DFT results

MACE-MPA-0 (machine-learned potential) gives In3Te2S [P-3m1] (-1.5% biaxial strain in the (0001) plane) a strain energy Es of 2.313 meV atom⁻¹ and an average in-plane normal stress (+ tensile, − compressive) of -0.869 GPa. MACE-MPA-0 (machine-learned potential) predicts that tetragonal ordered Hg₀.₅Zn₀.₅S₀.₅Te₀.₅ [#115] has a G_VRH of 12.85 GPa, a Young's modulus (Voigt–Reuss–Hill average) of 35.11 GPa, a stiffness matrix element C11 of 68.01 GPa, a stiffness matrix element C12 of 21.43 GPa, a stiffness matrix element C13 of 37.75 GPa and a stiffness matrix element C33 of 67.77 GPa. DFT (PBEsol) predicts that rutile-type tantalum dioxide (at 6 GPa) has a density of states within about 0.2 eV of the Fermi energy of 0.384 states/eV per atom. DFT (PBE) predicts that YRe2SiC [Cmcm] (+3.6% shear strain between [010] and [001]) has a density of states within about 0.2 eV of the Fermi energy of 0.408 states/eV per atom. DFT (PBEsol) gives kesterite-type CZTS ((001) plane strained biaxially by -1%) a (001) out-of-plane strain of 1.281 %. PBE+D3(BJ) predicts that monoclinic ordered InTe₀.₂₅Se₀.₃₇₅S₀.₃₇₅ [#6] (biaxially strained by +1.5% in the (001) plane, cell otherwise fixed) has a calculated band-gap energy of 0.24 eV. PBEsol+D3 predicts that tetragonal CsAuBr₃ [#139] (in the CsAuCl₃ lattice) has a calculated band-gap energy of 0.00 eV. Measurements on unstrained CsAuBr3 (I4/mmm) find a band gap of 1.6 eV. DFT (PBE) predicts that cubic iron selenide (FeSe) [#225] (at 3 GPa) has a density of states within about 0.2 eV of the Fermi energy of 1.724 states/eV per atom, a mean Fermi velocity ⟨vF⟩ of 2.668 10⁵ m/s, a spin polarization near the Fermi level of -71.90 % and a maximum local spin moment of 2.622 μB.